First-principles data

Task: estimate the PBE0-D3(BJ) on r2SCAN+rVV10 geometries result for the reaction Sn-O + HF → Sn-F + H-O of one molecule with one Sn-O bond in ZnSnO₃ in the amorphous state (at one 2 Å bond picked for a low transition state, with the attacked Sn bonded to 5 O, and the leaving O to 2 Sn and 1 Zn at angles of 126° and 132° to the bond) (remark: a learned potential made the glass).
Answer: theoretical Eg (Γ point, unreacted cell without the molecule) 3.13 eV